## Hf3Mn2Al6 (space group Pmmn)
r2SCAN results
ΔEf: -0.41 eV/atom

## Cs2TlBaBr6 (space group P2_1/c)
r²SCAN+rVV10 results
minimum thallium–bromine bond distance d_min: 2.95 Å
minimum barium–bromine bond distance d_min: 3.15 Å
minimum cesium–bromine bond distance d_min: 3.59 Å

## Pb2GdSbO6 (space group C2/m)
r2SCAN results
electron effective mass m*: 0.39 mₑ

## Y2BiIrO8 (space group Cmmm)
r2SCAN results
minimum iridium–oxygen bond distance d_min: 1.90 Å
minimum bismuth–oxygen bond distance d_min: 2.09 Å
minimum yttrium–oxygen bond distance d_min: 2.19 Å

## LaInGa2 (space group P4/mmm)
r2SCAN results
In quadrupolar coupling magnitude: 195 MHz
highest nuclear quadrupole resonance frequency of indium: 32.5 MHz
principal component of the electric field gradient at the gallium site: 7.25 ×10²¹ V/m²
EFG asymmetry parameter η at the Ga site: 0.17
Ga quadrupolar coupling magnitude: 30.0 MHz
highest nuclear quadrupole resonance frequency of gallium: 15.1 MHz

## YAlTiO5 (space group Pbam)
r²SCAN shifted to the HSE06 gap results
refractive index in the long-wavelength limit: 1.99
high-frequency relative permittivity: 3.95
n(589 nm): 2.03
Δn(λ → ∞): 0.050
optical anisotropy Δn (589 nm): 0.057
Abbe number: 38

## Hf2ZrNiCu2Ga3 (space group Amm2)
r2SCAN results
average Bader volume per Hf atom: 14.5 Å³
average Bader volume per Zr atom: 14.3 Å³
average Bader volume per Ni atom: 15.1 Å³
average Bader volume per Cu atom: 17.1 Å³
average Bader volume per Ga atom: 16.2 Å³

## Nd3Ag4Sn4 (space group Immm)
r2SCAN results
remark: metallic, and in good metals electrons carry most of the heat
K/G: 1.80
longitudinal sound velocity vL: 4.03 km s⁻¹
speed of sound (transverse waves): 2.27 km s⁻¹
vm: 2.53 km s⁻¹
Debye characteristic temperature: 260 K
κL,min: 0.57 W m⁻¹ K⁻¹